First-principles data

Crystal	Symmetry	Case	Method	Remark	Result
cubic cobalt disilicide (CoSi2)	Fm-3m	fluorite structure, (110)[001] shear, other stress components relaxed	r2SCAN meta-GGA	the structure may change to another form before the highest stress; past the first instability in r2SCAN	frequency of the softest non-translational phonon mode in a small supercell under 14.9% shear strain (negative values denote imaginary modes) -1.57 THz; frequency of the softest non-translational phonon mode in a small supercell under 17.5% shear strain (negative values denote imaginary modes) -1.91 THz; frequency of the softest non-translational phonon mode in a small supercell under 35% shear strain (negative values denote imaginary modes) -2.83 THz
hexagonal titanium disilicide (TiSi2)	P6_222	C40-type structure, tensile axis [10-10], uniaxial stress state	r2SCAN meta-GGA	-	min. phonon freq. (12.5% tensile strain, small-supercell q-points, excl. Γ acoustic modes, imaginary if < 0) 2.12 THz
tetragonal zirconium trialuminide (ZrAl3)	I4/mmm	D0₂₃ type, tensile loading in the [100] direction under uniaxial stress	r2SCAN meta-GGA	-	min. phonon freq. (10% tensile strain, small-supercell q-points, excl. Γ acoustic modes, imaginary if < 0) 1.35 THz
cubic trinickel aluminide (Ni3Al)	Pm-3m	L1_2 structure, uniaxial tension along [111], all other stress components relaxed	DFT (PBEsol)	-	min. phonon freq. (7.5% tensile strain, small-supercell q-points, excl. Γ acoustic modes, imaginary if < 0) 2.93 THz; min. phonon freq. (10% tensile strain, small-supercell q-points, excl. Γ acoustic modes, imaginary if < 0) 1.90 THz
cubic carborundum (SiC)	F-43m	under [110] uniaxial compressive stress	r2SCAN meta-GGA	past the first instability in r2SCAN	lowest phonon frequency at 14% compressive strain (small-supercell wavevectors, translational modes excluded, negative if imaginary) 5.23 THz; lowest phonon frequency at 16% compressive strain (small-supercell wavevectors, translational modes excluded, negative if imaginary) 3.12 THz; lowest phonon frequency at 18% compressive strain (small-supercell wavevectors, translational modes excluded, negative if imaginary) -4.34 THz; lowest phonon frequency at 20% compressive strain (small-supercell wavevectors, translational modes excluded, negative if imaginary) -7.31 THz